Computed values

Formula, Case, Method, Remark, ¹⁷O QCC (C_Q) [MHz]
amorphous Ga-Zn mixed oxide with a molar Ga-to-Zn ratio of 2:1, "O atom (bonded to 2 Ga and 2 Zn; 3.68 Å from the defect) at interstitial H (charge -1; as a hydroxyl; nearest metals Ga at 2.3 Å, Zn at 2.4 Å, Ga at 2.5 Å, Ga at 2.5 Å and Zn at 2.7 Å)", LAK on r2SCAN geometries, such values missed their lab check; a learned potential made the glass; metals trap two of the electrons; includes a lasting rearrangement of the glass, 2.78